{"compound": "Pt₃Pd₃Ge₂Si", "space_group": "P6̄, hexagonal", "method": "SevenNet-l3i5 (machine-learned potential)", "elastic tensor component C44 [GPa]": 22.50, "ν_VRH": 0.436}
{"compound": "FeCoPt4Ni4", "space_group": "P4mm", "method": "EAM (force field)", "remark": "doubtful: it relaxed to a cell whose proportions differ from the given one's by over 8%", "elastic tensor component C44 [GPa]": 103.0, "ν_VRH": 0.383, "polycrystalline longitudinal sound velocity [km s⁻¹]": 4.224, "speed of sound (shear waves, polycrystal) [km s⁻¹]": 1.837, "elastic Debye temperature θ_D [K]": 268.4}
{"compound": "ScHfIr₂", "space_group": "I4/mmm, tetragonal", "method": "PET-OMAD-S (machine-learned potential)", "elastic tensor component C44 [GPa]": 89.40, "ν_VRH": 0.333, "polycrystalline longitudinal sound velocity [km s⁻¹]": 4.310, "speed of sound (shear waves, polycrystal) [km s⁻¹]": 2.157, "elastic Debye temperature θ_D [K]": 281.9}
{"compound": "HfMoO₄", "space_group": "I4₁/amd, tetragonal", "method": "PET-OMat-S (machine-learned potential)", "elastic tensor component C44 [GPa]": 99.32, "ν_VRH": 0.276, "polycrystalline longitudinal sound velocity [km s⁻¹]": 7.070, "speed of sound (shear waves, polycrystal) [km s⁻¹]": 3.931, "elastic Debye temperature θ_D [K]": 592.1}
{"compound": "CsSrSb", "space_group": "P4/nmm, tetragonal", "method": "PBEsol", "elastic tensor component C44 [GPa]": 4.50, "ν_VRH": 0.300, "polycrystalline longitudinal sound velocity [km s⁻¹]": 2.520, "speed of sound (shear waves, polycrystal) [km s⁻¹]": 1.347, "elastic Debye temperature θ_D [K]": 124.8}
{"compound": "CdAlSbS", "space_group": "R3m, rhombohedral", "method": "PET-OMat-S (machine-learned potential)", "elastic tensor component C44 [GPa]": 19.18, "ν_VRH": 0.298, "polycrystalline longitudinal sound velocity [km s⁻¹]": 4.220, "speed of sound (shear waves, polycrystal) [km s⁻¹]": 2.264, "elastic Debye temperature θ_D [K]": 247.5}
{"compound": "Mg₃Y₃Zn₂Al", "space_group": "P6̄2m, hexagonal", "method": "PET-OMat-S (machine-learned potential)", "remark": "doubtful: it relaxed to a cell whose proportions differ from the given one's by over 8%", "elastic tensor component C44 [GPa]": 46.35, "ν_VRH": 0.303, "polycrystalline longitudinal sound velocity [km s⁻¹]": 4.700, "speed of sound (shear waves, polycrystal) [km s⁻¹]": 2.497, "elastic Debye temperature θ_D [K]": 291.6}
{"compound": "SnZn₂Sb₂", "space_group": "I4cm, tetragonal", "method": "PET-MAD-S 1.6 (machine-learned potential)", "elastic tensor component C44 [GPa]": 23.12, "ν_VRH": 0.304, "polycrystalline longitudinal sound velocity [km s⁻¹]": 3.560, "speed of sound (shear waves, polycrystal) [km s⁻¹]": 1.889, "elastic Debye temperature θ_D [K]": 213.2}
{"compound": "TiRhAs", "space_group": "P6̄2m, hexagonal", "method": "PET-OMAD-S (machine-learned potential)", "elastic tensor component C44 [GPa]": 76.80, "ν_VRH": 0.335, "polycrystalline longitudinal sound velocity [km s⁻¹]": 5.679, "speed of sound (shear waves, polycrystal) [km s⁻¹]": 2.829, "elastic Debye temperature θ_D [K]": 385.0}
{"compound": "InGeTe₃", "space_group": "R3̄, rhombohedral", "method": "MACE-MPA-0+D3(BJ) (machine-learned potential)", "elastic tensor component C44 [GPa]": 13.28, "ν_VRH": 0.291}
{"compound": "Zr₂Pt₂GeSi", "space_group": "R3m, rhombohedral", "method": "r²SCAN", "elastic tensor component C44 [GPa]": 62.50, "ν_VRH": 0.315, "polycrystalline longitudinal sound velocity [km s⁻¹]": 5.109, "speed of sound (shear waves, polycrystal) [km s⁻¹]": 2.656, "elastic Debye temperature θ_D [K]": 330.1}
{"compound": "Ti3W3Al2", "space_group": "R32", "method": "EAM (force field)", "elastic tensor component C44 [GPa]": 86.65, "ν_VRH": 0.344, "polycrystalline longitudinal sound velocity [km s⁻¹]": 5.418, "speed of sound (shear waves, polycrystal) [km s⁻¹]": 2.639, "elastic Debye temperature θ_D [K]": 340.8}
{"compound": "Sc₂Co₃Ga", "space_group": "P6₃/mmc, hexagonal", "method": "PET-OMat-S (machine-learned potential)", "elastic tensor component C44 [GPa]": 30.04, "ν_VRH": 0.348, "polycrystalline longitudinal sound velocity [km s⁻¹]": 5.276, "speed of sound (shear waves, polycrystal) [km s⁻¹]": 2.544, "elastic Debye temperature θ_D [K]": 351.1}
{"compound": "Sc₄PtNi₃", "space_group": "R3̄m, rhombohedral", "method": "MACE-MPA-0 (machine-learned potential)", "elastic tensor component C44 [GPa]": 47.97, "ν_VRH": 0.325, "polycrystalline longitudinal sound velocity [km s⁻¹]": 5.036, "speed of sound (shear waves, polycrystal) [km s⁻¹]": 2.565, "elastic Debye temperature θ_D [K]": 336.3}
{"compound": "ScGeNbO₆", "space_group": "P4₂nm, tetragonal", "method": "MACE-MPA-0 (machine-learned potential)", "elastic tensor component C44 [GPa]": 86.12, "ν_VRH": 0.282}
{"compound": "chalcopyrite CdSiSb₂", "method": "PET-OMat-S+D3(BJ) (machine-learned potential)", "elastic tensor component C44 [GPa]": 25.22, "ν_VRH": 0.320, "polycrystalline longitudinal sound velocity [km s⁻¹]": 3.765, "speed of sound (shear waves, polycrystal) [km s⁻¹]": 1.938, "elastic Debye temperature θ_D [K]": 208.0}